compound & space group & case & theory & remark & result \\
\hline
H loss from adsorbed CH$_{3}$CC to give CH$_{2}$CC* and H* on β-Mo$_{2}$N(001) with Mo/N termination & - & - & optB88-vdW//rev-vdW-DF2 & not checked against measurements; the program warned about an electronic state & surface reaction energy ΔE, each adsorbate in its own cell -0.35 eV \\
surface reaction COH(ads) → OH(ads) + C(ads) on Si-terminated PtSi(011) (lattice constants b < a < c) & - & - & rev-vdW-DF2 & not checked against measurements; the surface itself rearranges & surface reaction energy ΔE, each adsorbate in its own cell -0.65 eV \\
C & Fd$\bar{3}$m & (001)[110] shear loading, all other σ$_{ij}$ = 0 & r2SCAN & past the first instability in r2SCAN & shortest C–C bond length at peak stress among bonds present in the unstrained crystal 1.44 Å; length of the longest original C–C bond at the stress maximum 1.78 Å \\
N$_{2}$H$_{4}$* dissociation to NH$_{2}$NH* + H* on Br/Mo(110) with 3.6 Br atoms/nm² & - & supercell area of 1.12 nm² & harmonic transition-state theory on r²SCAN+rVV10//rev-vdW-DF2 & the same calculation in rev-vdW-DF2 missed its lab check on clean surfaces' barriers & base-10 logarithm of the forward reaction rate constant in s⁻¹ at 200 °C 8.1; base-10 logarithm of the forward reaction rate constant in s⁻¹ at 300 °C 9.0; base-10 logarithm of the forward reaction rate constant in s⁻¹ at 400 °C 9.6; log10 k$_{b}$ (s⁻¹ per site, unit coverages) at 300 °C -1.4 \\
gaseous GaF3(C2H4) & - & name: (ethylene)trifluorogallium & binary-encounter-Bethe (BEB) theory on Hartree-Fock orbitals with an ωB97M-V threshold & not checked against measurements & electron-impact ionisation rate coefficient for Maxwellian electrons at kT = 2 eV 3.6e-17 m³/s; electron-impact ionisation rate coefficient for Maxwellian electrons at kT = 3 eV 5.1e-16 m³/s; electron-impact ionisation rate coefficient for Maxwellian electrons at kT = 5 eV 5.4e-15 m³/s; electron-impact ionisation rate coefficient for Maxwellian electrons at kT = 10 eV 4.2e-14 m³/s \\
TiN(111)/Hf$_{0.5}$Zr$_{0.5}$O$_{2}$/TiN(111) heterostructure with an orthorhombic Hf$_{0.5}$Zr$_{0.5}$O$_{2}$ layer & - & O atom (bonded to 2 Ti at 2.12 to 2.32 Å and 2 Zr at 2.13 to 2.17 Å; 2.9 Å from the defect's centre; 1.6 Å into the orthorhombic Hf0.5Zr0.5O2 from the electrode's outer plane that the polarization points towards) at Al on Ti's site (in the electrode's outer plane that the polarization points towards) in a stack & r2SCAN & one small model of the interface; includes a wider rearrangement of the stack; atoms move off their sites; the stack's own moments are left out & Bader charge on O in the ground state -1.40 e; change in the atom's electron count on creating its core hole, for bands within about 1 eV of the Fermi level -0.01 \\
amorphous Ga-Zn mixed oxide with a molar Ga-to-Zn ratio of 1:2 & - & Zn atom (neighbours O at 1.92, 1.99 and 2.02 Å; H at 1.64 Å; nearest metal Zn at 2.90 Å; 1.64 Å from the defect) at interstitial H (charge -1; as H on metal; nearest metals Zn at 1.6 Å, Zn at 1.7 Å, Zn at 2.9 Å, Ga at 3.0 Å and Zn at 3.2 Å) & LAK on r²SCAN geometries & such values missed their lab check; a learned potential made the glass; usually not the lowest form at this charge & ⁶⁷Zn NMR quadrupolar coupling parameter C_Q -17.3 MHz; η (EFG) 0.88 \\
a-SiO$_{2}$ with an OH site density of 4.1 sites/nm² & - & tetrakis(dimethylamido)hafnium adsorbed on a full inhibitor layer of CF3COOH (bound by CF3COOH + OH* → C2O2F3* + H2O; 3.4 per nm²), surface cell area 1.45 nm² & optB88-vdW//r²SCAN+rVV10 & not checked against measurements; one patch of a glass that a learned potential made; the slab has a lower form & molecular adsorption energy, E(surface + molecule) − E(surface) − E(molecule) -0.82 eV \\
the reaction SiH2N(CH3)2* → SiHN(CH3)2* + H* on Si-terminated TiSi(210) (axes b < c < a) & - & - & rev-vdW-DF2 & not checked against measurements & surface reaction energy ΔE, each adsorbate in its own cell 0.09 eV \\
H-covered Si0.5Ge0.5(001)-2×1, strained to the lattice of Si (−2.0%) & - & reaction Ge2H6(g) + H* → GeH3* + GeH4(g) (exchange with a surface group; the molecule's Ge atom gives one of its own H atoms to the leaving group, and takes the surface's) at a surface Si atom, 2.36 nm² cell & transition-state theory on r²SCAN+rVV10 & not checked against measurements; a lower path may exist; one random arrangement of the alloy & log10 k (s⁻¹) for barrier crossing from the adsorbed state, 800 °C 5.2; log10 k (s⁻¹) for barrier crossing from the adsorbed state, 1000 °C 6.5 \\
hafnon (HfSiO$_{4}$) & - & silicon vacancy, q = +1, S = 3/2, approximate Cs symmetry & PBEsol on HSE06 geometries & this charge is never the stable one; a lower, rearranged state exists; the state is in doubt; the ground state is unsure & net unpaired spin on all hafnium atoms combined -0.02 electrons; net unpaired spin on all oxygen atoms combined 3.02 electrons; net unpaired spin on all silicon atoms combined 0.00 electrons \\
O at an interstitial site in amorphous InGaZnO$_{4}$ formed by cooling at 270 K/ps & - & at a site where it rests at charge 0 as a peroxide ion, with O bonded to Zn at 2.00 Å, In at 2.09 Å, and O bonded to In at 2.12 Å, Zn at 2.27 Å, Zn at 2.32 Å, Fermi level at the conduction band minimum, against ½O2 & HSE06 (relaxed in HSE06) & a learned potential made the glass; not checked against measurements, and a related check on crystals missed; one site in one model & defect formation energy E^f[X^q] for q = 0 0.78 eV \\